Task: estimate the transition-state theory on HSE06-D3(BJ)//r2SCAN+rVV10 result for the reaction Si-H* + InMe3 → Si-InMe2* + CH4 (ligand exchange on a hydrogen-ended surface) on Si(100)-(2×1), with one H on each dimer atom (1.18 nm² cell) (remark: not checked against measurements).
Answer: log10 k (s⁻¹) for barrier crossing from the adsorbed state, 300 °C 3.0 and log10 k (s⁻¹) for barrier crossing from the adsorbed state, 400 °C 4.4

Task: estimate the transition-state theory on rev-vdW-DF2//r2SCAN+rVV10 result for the reaction O-SiMe3* + SiH2Cl2 → O-SiH2Cl* + SiMe3Cl (inhibitor's displacement; following O-H* + SiMe3(NMe2) → O-SiMe3* + HNMe2; the grafted Si is bonded to one O of the surface) on α-cristobalite SiO2(101) with 4.9 single silanols per nm² (1.63 nm² cell) (remark: not checked against measurements).
Answer: log10 k (s⁻¹) for barrier crossing from the adsorbed state, 300 °C -8.5 and log10 k (s⁻¹) for barrier crossing from the adsorbed state, 400 °C -5.7